Computed values

With HSE06@PBE, we obtain for Zn2HgMgS4 (P3m1) ((0001) in-plane biaxial strain of +1.2%) a theoretical energy band gap of 1.87 eV.
With MACE-MPA-0 (machine-learned potential), we obtain for VCu3KS4 (P-43m) an E_f of -0.64 eV/atom.